- V2CoPd [P4/mmm]: SevenNet-l3i5 (machine-learned potential) c44 59.30 GPa, ν_H 0.383, isotropic aggregate V_P 5.494 km s⁻¹, polycrystalline shear wave velocity 2.393 km s⁻¹, Debye temperature from elastic constants 343.2 K
- scheelite-type CaMoO4, point defect Pt(Mo), 1 in 4: HSE06 theoretical energy gap between occupied and unoccupied states 1.699 eV, total spin magnetic moment of the cell 2 Bohr magnetons, maximum atom-resolved spin moment 0.650 Bohr magnetons
- YIr2GaSi [P4/nmm], point defect Sc(Y), 1 in 8: vdW-DF density of states within about 0.4 eV of the Fermi energy 0.443 states/eV per atom
- TiNbGaC [P-6m2], neutral point defect V(Ga) (next to 6 Ga and 6 Ti), 32-atom cell: PBEsol density of states within about 0.4 eV of the Fermi energy 0.415 states/eV per atom
- AgCuAu2Sn2 [Immm], (100) surface plane, 7.9 Å film: WC (remark: doubtful: it includes the strain energy of another functional's geometry) surface energy γ 1.0 J/m²
- Ca2Pd3Ag [R-3m], neutral point defect V(Ag), 24-atom cell: LAK density of states within about 0.4 eV of the Fermi energy 0.413 states/eV per atom
- La3Co2Ni4 [C2/m], point defect Y(La) (site 2 of 2), 1 in 9: HSE06 density of states within about 0.4 eV of the Fermi energy 0.466 states/eV per atom
- HfTiSi [P4/nmm], (001) surface plane, 14.5 Å film: HSEsol+SOC theoretical E_gap 0.0 eV
- LaRhPF [P4/nmm]: SG4 theoretical E_gap 0.0 eV
- Ni3CuAl2 [P4/mmm]: PBEsol volume per atom 11 Å3/atom
- chalcopyrite CuAlSe2 [I-42d], Ir substituting for Al, 1 in 10: r2SCAN ΔE_sub 3.8 eV
- Fe4Co5 [I4/mmm], point defect Al(Fe), 1 in 12: r2SCAN density of states within about 0.4 eV of the Fermi energy 0.562 states/eV per atom, DOS spin polarization near E_F -51.31 %, total spin magnetic moment of the cell 58.81 Bohr magnetons, maximum atom-resolved spin moment 2.979 Bohr magnetons